Calculated properties

α-SnO, F_O–Na_Sn pair, charge 0, atom: Na with 1 F at 2.22 Å and 3 O at 2.27 to 2.35 Å, part of the defect by r2SCAN -> Na Bader charge q (ground state) 0.87 e
Ni2 Si1 [Pnma, #62], vacancy-mediated migration of sodium, Ni-substitutional, in a pair with V_Ni, axes chosen so that c > a > b by r2SCAN -> QTAIM charge of Na in the ground-state configuration 0.75 e, m_Na, lowest-energy state 0 μ_B, ground-state relaxation volume 3.5 Å3, closest Na-Si contact in the lowest-energy structure 2.56 Å, closest Na-Ni contact in the lowest-energy structure 2.60 Å
Ru1 Ti1 [Pm-3m, #221], point defect Na_Ti by r2SCAN -> partial charge on sodium from Bader analysis 0.72 e, μ(Na) 0 μ_B, V_rel 1.5 Å3, nearest Na–Ru separation 2.73 Å, nearest Na–Ti separation 3.03 Å
W [Pm-3n, #223], vacancy-mediated migration of sodium, W-site substitutional–vacancy pair, vacancy also on the W site by r2SCAN -> Bader charge on Na at the saddle point 0.72 e, m_Na at the TS 0 μ_B, transition-state relaxation volume -3.5 Å3, closest Na-W contact in the saddle-point configuration 2.53 Å
V2N [P-31m], interstitial Na by r2SCAN -> partial charge on sodium from Bader analysis 0.70 e, μ(Na) 0 μ_B, V_rel 10.3 Å3, nearest Na–V separation 2.20 Å, nearest Na–N separation 2.27 Å
Al1 Sc1 [Pm-3m, #221], point defect Na_Al by r2SCAN -> partial charge on sodium from Bader analysis 0.68 e, μ(Na) 0 μ_B, V_rel 10.4 Å3, nearest Na–Sc separation 2.95 Å, nearest Na–Al separation 3.33 Å